Task: estimate the DD-PBE0 on HSE06 geometries result for W on Ti's site in rutile TiO2 [P42/mnm] (charge +1, spin 1/2, about D2h symmetry, nucleus: Ti with 6 O at 1.93 to 1.99 Å, 2.98 Å from the atom with the most spin, mean of 2 alike) (remark: not checked against measurements).
Answer: quadrupole coupling eQVzz/h of ⁴⁷Ti -13.3 MHz